Computed values

MACE-MPA-0 (machine-learned potential) gives Li2TaNbO6 (R3) a modulus of rigidity (Hill average) of 68.53 GPa, a Hill-averaged Young's modulus of 169.3 GPa, an elastic stiffness constant C11 of 196.9 GPa, an elastic stiffness constant C12 of 51.73 GPa, an elastic stiffness constant C13 of 62.24 GPa and an elastic stiffness constant C33 of 213.3 GPa.
DFT (PBE) predicts that barium nickel arsenide (BaNi2As2) (C2/m) has a mean atomic volume of 20.5 Å3/atom.
DFT (PBEsol) predicts that Fe2Co3Ni3 intermetallic (Pmmm) (remark: doubtful: the average over energy may be far from the value at the Fermi level itself, and can even change the other way) has a density of electronic states g(E) within roughly 0.4 eV on either side of the Fermi level of 0.906 states/eV per atom.
DFT (PBEsol) predicts that a (010)-oriented surface of tantalum niobium phosphide (TaNb2P3) (Cc) (film thickness 21.1 Å) has a surface energy γ of 2.62 J/m2.